Simulation summary

Q: What does PBEsol give for F substituting for O in BVO4 [I-4] (1 in 16)?
A: The unit-cell edge length a is 4.891 Å, the c-axis lattice parameter is 7.309 Å and the avg. dopant–NN distance is 1.591 Å.